Calculated properties

PBE0 run on B2 KCl in Pm-3m finished: calculated band gap = 7.32 eV [experiment: KCl (phase not stated): band gap 8.5 eV (approximate, exciton absorption not clearly separated, optical absorption)]